Calculated properties

Task: estimate the PBE result for rhombohedral Ga3 O6 Sc1 (space group No. 146).
Answer: electron effective mass 0.31 m_e

Task: estimate the PBE result for rhombohedral Cd2 O6 Sn1 Ti1 (space group No. 146) (remark: doubtful: it includes the strain energy of another functional's geometry).
Answer: formation energy -1.82 eV/atom